First-principles data

r2SCAN, with a core hole run on orthorhombic Sc2PdSi3 (Pmmn, #59) finished: average Pd 3d5/2 binding energy (core-hole method) = 337.52 eV, site-to-site spread in Pd 3d5/2 binding energy (max − min) = 0.00 eV
r2SCAN, with a core hole run on Lu2PdSi3 (C2221) finished: average Pd 3d5/2 binding energy (core-hole method) = 337.31 eV, site-to-site spread in Pd 3d5/2 binding energy (max − min) = 0.00 eV